formula  symmetry  case  theory  result
zincblende vanadium(II) sulfide  -  -  PBEsol+DMFT  maximum long-time d-shell magnetic moment in the paramagnetic phase 2.433 μ_B; largest instantaneous d-electron local moment 2.778 μ_B
monoclinic PtCo₃Fe  P2₁/m, monoclinic  -  PBEsol+DMFT  maximum long-time d-shell magnetic moment in the paramagnetic phase 2.402 μ_B; largest instantaneous d-electron local moment 2.704 μ_B
gamma-iron disilicide  -  +4.5% shear strain between [110] and [001]  PBEsol+DMFT  maximum long-time d-shell magnetic moment in the paramagnetic phase 0.294 μ_B; largest instantaneous d-electron local moment 1.598 μ_B; quasiparticle mass renormalization 1.332
Fe5BGe2  I4/mcm  on the lattice of Fe5BSi2  PBEsol+DMFT  maximum long-time d-shell magnetic moment in the paramagnetic phase 1.099 μ_B; largest instantaneous d-electron local moment 1.980 μ_B; quasiparticle mass renormalization 2.252